First-principles data

transition-state theory on r2SCAN+rVV10 run on bare Ru(0001), reaction HfCp2Me2 → C12H15Hf* + H* (by C-H scission; HfCp2Me2 = bis(cyclopentadienyl)dimethylhafnium) at a full inhibitor layer of 3-hexyne (bound by hexyne → C6H9* + ½ H2; 3.2 per nm²), less one molecule per cell,, 1.57 nm² cell, gas at 10 Pa (remark: not checked against measurements; with estimated vibrations) finished: Arrhenius activation energy of the reaction from the adsorbed state (250 °C) = 1.38 eV, log10 of the prefactor of the reaction from the adsorbed state in s⁻¹ (250 °C) = 10.6, log10 of the rate constant of the reaction from the adsorbed state in s⁻¹ (250 °C) = -2.7, log10 of the reverse rate constant in s⁻¹ (250 °C) = 7.4, log10 of the reaction probability per collision (250 °C) = -15.8